Calculated properties

Vacancy-assisted molybdenum migration in NiSi2 in Fm-3m, #225 (on Ni's site, paired with a vacancy of Ni) was studied in DFT-r2SCAN (remark: not checked against measurements), where its solute-vacancy binding energy (positive if they attract) equals 0.18 eV.
Within RPBE on r2SCAN geometries, vacancy-assisted rhodium migration in RuSi in Pm-3m, #221 (on Si's site, paired with a vacancy of Si) (remark: not checked against measurements) is found to have a solute-vacancy binding energy (positive if they attract) of 0.03 eV.
Vacancy-assisted chromium migration in RuAl in Pm-3m, #221 (on Ru's site, paired with a vacancy of Ru) was studied in RPBE on r2SCAN geometries (remark: not checked against measurements), where its solute-vacancy binding energy (positive if they attract) equals 0.04 eV.
Within RPBE on r2SCAN geometries, In migration by the vacancy mechanism in RuTi in Pm-3m (on Ti's site, paired with a vacancy of Ti) (remark: not checked against measurements) is found to have a solute-vacancy binding energy (positive if they attract) of -0.09 eV.
Within RPBE on r2SCAN geometries, vacancy-assisted gold migration in TiSi in Pnma, #62 (on Ti's site, paired with a vacancy of Ti, axes b < c < a) (remark: not checked against measurements) is found to have a solute-vacancy binding energy (positive if they attract) of 0.49 eV.
Within RPBE on r2SCAN geometries, vacancy-assisted osmium migration in Nb2N in P-31m, #162 (on Nb's site, paired with a vacancy of Nb) (remark: not checked against measurements) is found to have a solute-vacancy binding energy (positive if they attract) of 0.51 eV.
Vacancy-assisted bismuth migration in Mo3Si in Pm-3n, #223 (on Mo's site, paired with a vacancy of Mo) was studied in PBEsol on r2SCAN geometries (remark: not checked against measurements), where its solute-vacancy binding energy (positive if they attract) equals 2.24 eV.
Within DFT-r2SCAN, vacancy-assisted niobium migration in RhAl in Pm-3m, #221 (on Rh's site, paired with a vacancy of Rh) (remark: not checked against measurements) is found to have a solute-vacancy binding energy (positive if they attract) of 0.13 eV.
Vacancy-assisted tin migration in MoC in P-6m2, #187 (on C's site, paired with a vacancy of C) was studied in DFT-r2SCAN (remark: not checked against measurements), where its solute-vacancy binding energy (positive if they attract) equals 0.39 eV.
Within optB86b-vdW on r2SCAN geometries, Cr migration by the vacancy mechanism in NbC in Fm-3m (on Nb's site, paired with a vacancy of Nb) (remark: not checked against measurements) is found to have a solute-vacancy binding energy (positive if they attract) of 0.08 eV.
Within DFT-r2SCAN, vacancy-assisted nickel migration in ZrSi2 in Cmcm, #63 (on Zr's site, paired with a vacancy of Zr, axes c < a < b) (remark: not checked against measurements) is found to have a solute-vacancy binding energy (positive if they attract) of 0.59 eV.
Within DFT-r2SCAN, vacancy-assisted potassium migration in NiSi in Pnma, #62 (on Si's site, paired with a vacancy of Si, axes b < a < c) (remark: not checked against measurements; the host rearranges differently round the pair and the lone vacancy) is found to have a solute-vacancy binding energy (positive if they attract) of 0.92 eV.
Vacancy-assisted osmium migration in VN in P-6m2, #187 (on V's site, paired with a vacancy of V) was studied in DFT-r2SCAN (remark: not checked against measurements), where its solute-vacancy binding energy (positive if they attract) equals 0.71 eV.
Within optB86b-vdW on r2SCAN geometries, vacancy-assisted cobalt migration in ZrC in Fm-3m, #225 (on Zr's site, paired with a vacancy of Zr) (remark: not checked against measurements) is found to have a solute-vacancy binding energy (positive if they attract) of 2.33 eV.
Vacancy-assisted manganese migration in TaN in P-6m2, #187 (on N's site, paired with a vacancy of N) was studied in PBEsol on r2SCAN geometries (remark: not checked against measurements), where its solute-vacancy binding energy (positive if they attract) equals 0.84 eV.
Vacancy-assisted cobalt migration in Ni3Si in Pm-3m, #221 (on Ni's site, paired with a vacancy of Ni) was studied in optB86b-vdW on r2SCAN geometries (remark: not checked against measurements), where its solute-vacancy binding energy (positive if they attract) equals 0.03 eV.